Q: What does r2SCAN ΔSCF give for a Ga atom (neighbours O at 1.82, 1.85, 1.85 and 1.88 Å; nearest metal Zn at 2.85 Å) in amorphous phase of InGaZnO4 (3 K/ps quench) (defect-free, quenched sample 5) (remark: not checked against measurements; a learned potential made the glass)?
A: The Ga 2p core-level binding energy shift relative to the Ga average in the defect-free film is -0.02 eV.